Computed values

PET-OMAD-S (machine-learned potential) predicts that CdO (space group P63/mmc) has an elastic Debye temperature of 247.6 K. As measured, CdO (NaCl structure, Fm-3m) has a Debye temperature of 255 K (diffraction, neutral-atom scattering factors, X-ray Debye-Waller factors).
DFT-r2SCAN gives MgCu2VTe4 (magnesium copper vanadium telluride) (space group I-42m) a formation energy of -0.4 eV/atom.
r²SCAN+D3(BJ) predicts that LuHOSe (space group P21/m) has a volume of 16 Å³/atom.
DFT-PBEsol predicts that BaZnTe2O7 (space group Ama2) (at 5 GPa) (remark: without LO-TO splitting) has a highest zone-center phonon of 782 cm-1.
DFT-r2SCAN gives In4BNP4 (space group R3m) a formation energy of 0.0 eV/atom.
DFT-HSE06 gives K3ZnF6 (potassium zinc fluoride) (space group P-1) (+3% biaxial strain in the (001) plane, other dimensions held) (remark: doubtful: a missing or small moment may come from starting with too little spin, or none) a density of states within about 0.2 eV of the Fermi level of 0.568 states/eV per atom.
PET-OMAD-S (machine-learned potential) predicts that KNa2Ag3SbP (space group R3m) has a bulk modulus of 29 GPa.
RPA@r²SCAN gives VSiO2 (space group R-3m) a formation energy of -1.8 eV/atom.
r²SCAN+SOC predicts that intermetallic SrAlGa4 (space group P6/mmm) has a volume of 20 Å³/atom.
vdW-DF2 gives TlScF6 (thallium scandium fluoride) (space group R-3) a volume of 15 Å³/atom.
MS1 gives Ti4NiGaC2 (titanium nickel gallium carbide) (space group P-6m2) a density of states within about 0.2 eV of the Fermi level of 0.421 states/eV per atom.
DFT-r2SCAN predicts that Pt (space group I4/mmm) has a density of 20.93 g/cm³, a mean distance to the nearest neighbour of 2.711 Å, a lattice constant a of 3.379 Å, a lattice constant c of 2.711 Å and a shortest distance from Pt to another atom of 2.711 Å. In experiments on Pt (Fm-3m), the density is 21.45 g/cm³ (pure).
DFT-PBEsol gives intermetallic Au2CuSn (space group R3m) (-0.5% biaxial strain in the (10-10) plane) (remark: without LO-TO splitting) a highest zone-center phonon of 193 cm-1.
rev-vdW-DF2 gives BaRhInSn (space group R3m) a volume of 29 Å³/atom.
PET-OMat-S (machine-learned potential) gives RhPt4Al5 (space group P4/mmm) a bulk modulus of 182 GPa.
PET-OMat-S (machine-learned potential) gives intermetallic MgTaCo2 (space group P4/mmm) (+0.8% biaxial strain in the (001) plane) a lowest optical phonon at the zone centre (negative if imaginary) of 142.0 cm⁻¹.
PET-OMAD-S (machine-learned potential) predicts that intermetallic BaGa3Mg (space group I4mm) has a volume of 23 Å³/atom.
DFT-PBEsol gives intermetallic Ta7W (space group Cmmm) a volume of 17 Å³/atom.
DFT-PBEsol predicts that BaCaSnO4 (barium calcium tin oxide) (space group Cmcm) has a lowest optical phonon at the zone centre (negative if imaginary) of -160.9 cm⁻¹, a mean electronic relative permittivity of 4.244 and a long-wavelength refractive index (mean over directions) of 2.060.
TM gives In4PTe3 (space group Pm-3m) a calculated band gap of 0.0 eV.
DFT-r2SCAN gives LiBaSrCuO4 (space group Pmmm) (remark: doubtful) an electron effective mass of 1.38 m_e.
SevenNet-l3i5 (machine-learned potential) gives intermetallic Zr6AgAuZn4 (space group I4/mmm) (remark: doubtful: it relaxed to a cell whose proportions differ from the given one's by over 8%) a formation energy of -0.3 eV/atom.
PET-MAD-S 1.6+D3(BJ) (machine-learned potential) gives cinnabar-type CdTe (+1% uniaxial strain along [1-100], other dimensions held) a lowest optical phonon at the zone centre (negative if imaginary) of 25.02 cm⁻¹.
DFT-r2SCAN predicts that LiHgBiF6 (lithium mercury bismuth fluoride) (space group P3) (+1% uniaxial strain along [0001], other dimensions held) (remark: without LO-TO splitting) has a highest zone-center phonon of 413 cm-1.
DFT-r2SCAN predicts that MgZn4S4Se (space group R3m) has an electron effective mass of 0.20 m_e.
rVV10 predicts that MgCd3At8 (space group I-42m) has a bulk modulus of 16 GPa.
DFT-HSE06 gives CoZn3Te4 (cobalt zinc telluride) (space group P-42m) a volume of 29 Å³/atom.
TM gives Hg5Cu (space group P4/mmm) a formation energy of 0.1 eV/atom.
DFT-r2SCAN gives 2H-BaNiO3 (+1.5% biaxial strain in the (10-10) plane) a lattice constant c of 4.851 Å, a density of 6.008 g/cm³, a mean distance to the nearest neighbour of 2.062 Å, a shortest distance from Ba to its first shell of neighbours of 2.811 Å, a longest distance from Ba to its first shell of neighbours of 3.057 Å and a strain normal to the (10-10) plane of -0.870 %. As measured, unstrained BaNiO3 (two-layer hexagonal, P63/mmc) has c = 4.83 Å.
HISS gives body-centered cubic Li (-2.4% uniaxial strain along [001]) a calculated band gap of 0.0 eV. In the lab, unstrained Li (bcc, Im-3m) shows a band gap of 0 eV (a metal, no gap).
DFT-PBEsol gives LiNbO3 (lithium niobium oxide) (space group P4mm) a lowest optical phonon at the zone centre (negative if imaginary) of 167.5 cm⁻¹.
r²SCAN+SOC gives CaIn2PbBr6 (calcium indium lead bromide) (space group R3) (+3% uniaxial strain along [0001]) a volume of 37 Å³/atom.